## rhombohedral MgAl4ON4 (R3m, No. 160)
HSE06+D3 results
formation energy: -1.83 eV/atom

## triclinic ZnSn3O7 (P-1, No. 2)
hybrid DFT (HSE06) results
formation energy: -1.61 eV/atom

## orthorhombic LiAl7As6S2 (Pbam, No. 55)
r2SCAN+rVV10 results
formation energy: -0.80 eV/atom

## trigonal SnNF (P-3m1, No. 164)
vdW-DF-cx results
formation energy: -0.82 eV/atom

## trigonal PbAl2S3 (P-3m1, No. 164)
DFT (r2SCAN) results
formation energy: -1.01 eV/atom

## monoclinic Ag3InF6 (P21/c, No. 14)
r2SCAN+rVV10 results
formation energy: -1.83 eV/atom

## orthorhombic W2SiO6 (Pnma, No. 62)
r2SCAN+U results
formation energy: -2.25 eV/atom

## trigonal BiCu6Mg4SbO12 (P-31m, No. 162)
r2SCAN+rVV10 results
formation energy: -1.62 eV/atom

## orthorhombic ZnBe2O3 (Cmc21, No. 36)
DFT (r2SCAN) results
formation energy: -2.51 eV/atom

## monoclinic TlSr2NbO6 (P21/c, No. 14)
DFT (r2SCAN) results
formation energy: -2.60 eV/atom

## trigonal CsTh2As2P (P-3m1, No. 164)
r2SCAN+rVV10 results
formation energy: -1.32 eV/atom

## cubic Sr2C3 (I-43d, No. 220)
DFT (r2SCAN) results
formation energy: -0.10 eV/atom

## hexagonal Mo4GaC3 (P63/mmc, No. 194)
DFT (r2SCAN) results
formation energy: 0.00 eV/atom

## monoclinic CsRbSnTeS2 (C2/m, No. 12)
r2SCAN+rVV10 results
formation energy: -1.01 eV/atom

## TaPt5Al (P4/mmm)
DFT (r2SCAN) results
formation energy: -0.82 eV/atom

## tetragonal Fe4ZnAl3 (I4/mmm, No. 139)
revTPSS results
formation energy: -0.16 eV/atom

## trigonal AgGaP2S6 (P312, No. 149)
r2SCAN+rVV10 results
formation energy: -0.40 eV/atom

## monoclinic Zr4N2H (C2/m, No. 12)
DFT (r2SCAN) results
formation energy: -1.28 eV/atom

## β1-Cu3Al
DFT (r2SCAN) results
formation energy: -0.18 eV/atom
experiment: Cu3Al (phase not stated): formation enthalpy -0.182 eV/atom (298 K)

## orthorhombic NdTa3O9 (Pmc21, No. 26)
DFT (r2SCAN) results
formation energy: -3.27 eV/atom

## triclinic V2Si2O8(OH)2·H2O (P-1, No. 2)
r2SCAN+U+rVV10 results
formation energy: -2.08 eV/atom

## orthorhombic BaSnS3 (Pnma, No. 62)
r2SCAN+rVV10 results
formation energy: -1.37 eV/atom

## CuCd2InSe4 (Cm)
r2SCAN+rVV10 results
formation energy: -0.60 eV/atom

## orthorhombic Mo7Tc2Sn (Cmcm, No. 63), without spin polarization
r2SCAN+rVV10 results
formation energy: 0.02 eV/atom

## triclinic Ag7NiAl8Te15I (P1, No. 1)
HSEsol results
formation energy: -0.42 eV/atom

## tetragonal Hf11TiN16 (P-4, No. 81)
r2SCANh results
formation energy: -1.77 eV/atom

## Ni2Pt8Cu3Zn2Al (P4/mmm)
DFT (r2SCAN) results
formation energy: -0.42 eV/atom

## trigonal AlSiAs4Te3 (P-3, No. 147)
r2SCAN+rVV10 results
formation energy: -0.16 eV/atom

## trigonal K2B3C3 (P321, No. 150)
r2SCAN+rVV10 results
formation energy: 0.09 eV/atom

## tetragonal Zr6Ni7Sn6 (P-4m2, No. 115)
DFT (r2SCAN) results
formation energy: -0.68 eV/atom

## hexagonal Sc2NF (P63/mmc, No. 194)
DFT (r2SCAN) results
formation energy: -2.28 eV/atom

## monoclinic CrWO4 (P21/c, No. 14)
r2SCAN+U results
formation energy: -2.26 eV/atom